DFT results

We ran TASK on interstitial H near the interface of amorphous Al2O3 on amorphous InGaZn4O7 (1.5 Å into the amorphous Al2O3 from interface 2, bonded to 1 O at charge +1, bonded to 2 In at charge -1) (remark: one site in one model; one charge is only metastable; its depth differs with its charge; the same calculation in HSE06 missed its lab check) and found that its thermodynamic transition level ε(+1/-1) relative to the valence band maximum of amorphous InGaZn₄O₇ is 2.54 eV.